Computed values

According to hybrid DFT (HSE06), SrGe3Si [I4mm] has a lowest Γ-point phonon frequency excluding acoustic modes (imaginary reported as negative) of 82.05 cm-1.
According to PET-OMAD-S (machine-learned potential), TiSi<sub>2</sub>C<sub>3</sub> [Pmm2] has a lowest Γ-point phonon frequency excluding acoustic modes (imaginary reported as negative) of 126.5 cm-1.
At the DFT (r2SCAN) level, AgF<sub>3</sub> [P6<sub>3</sub>22] (constrained to the CuF<sub>3</sub> lattice) shows a lowest Γ-point phonon frequency excluding acoustic modes (imaginary reported as negative) of 72.75 cm-1.
According to MACE-MPA-0+D3(BJ) (machine-learned potential), Zr<sub>2</sub>SnS<sub>2</sub>Se<sub>4</sub> [P3m1] has a lowest Γ-point phonon frequency excluding acoustic modes (imaginary reported as negative) of 17.55 cm-1.
At the DFT (r2SCAN) level, Sc<sub>3</sub>GaN<sub>4</sub> [I4/mmm] shows a lowest Γ-point phonon frequency excluding acoustic modes (imaginary reported as negative) of 54.91 cm-1.
At the SG4 level, Ta<sub>3</sub>In [Pm-3n] (at 6 gigapascals) (remark: doubtful) shows a lowest Γ-point phonon frequency excluding acoustic modes (imaginary reported as negative) of 71.91 cm-1.
At the PET-OMat-S (machine-learned potential) level, Nb<sub>3</sub>CrC<sub>4</sub> [Pm-3m] ((001)-plane biaxial strain: +2%) shows a lowest Γ-point phonon frequency excluding acoustic modes (imaginary reported as negative) of 65.49 cm-1.
At the hybrid DFT (HSE06) level, IrRh2Pt [I-4m2] shows a lowest Γ-point phonon frequency excluding acoustic modes (imaginary reported as negative) of 140.5 cm-1.
At the hybrid DFT (HSE06) level, HfPb<sub>2</sub> [P4/nmm] (constrained to the HfSb<sub>2</sub> lattice) shows a lowest Γ-point phonon frequency excluding acoustic modes (imaginary reported as negative) of 29.98 cm-1.
According to PET-OMAD-S (machine-learned potential), CaAuZn<sub>2</sub>Si [I4mm] has a lowest Γ-point phonon frequency excluding acoustic modes (imaginary reported as negative) of 95.15 cm-1.
According to DFT (PBEsol), Cu<sub>2</sub>InAlS<sub>3</sub>Se [P1] has a lowest Γ-point phonon frequency excluding acoustic modes (imaginary reported as negative) of 67.49 cm-1.
At the DFT (r2SCAN) level, BaWF<sub>6</sub> [Fm-3m] (+2% uniaxial deformation along [001]) shows a lowest Γ-point phonon frequency excluding acoustic modes (imaginary reported as negative) of 22.68 cm-1.
According to hybrid DFT (HSE06), CaMnCr<sub>4</sub>Se<sub>8</sub> [F-43m] (-1% uniaxial deformation along [111]) has a lowest Γ-point phonon frequency excluding acoustic modes (imaginary reported as negative) of 82.91 cm-1.
According to DFT (PBEsol), CuNi<sub>2</sub>Co<sub>3</sub> [P4/mmm] has a lowest Γ-point phonon frequency excluding acoustic modes (imaginary reported as negative) of 110.0 cm-1.
According to DFT (r2SCAN), Ta<sub>4</sub>CuAu<sub>2</sub> [Cmmm] (constrained to the Ta<sub>4</sub>CuNi<sub>2</sub> lattice) has a lowest Γ-point phonon frequency excluding acoustic modes (imaginary reported as negative) of 81.03 cm-1.
According to DFT (r2SCAN), CuAgB<sub>2</sub>S<sub>4</sub> [I-4] has a lowest Γ-point phonon frequency excluding acoustic modes (imaginary reported as negative) of 65.24 cm-1.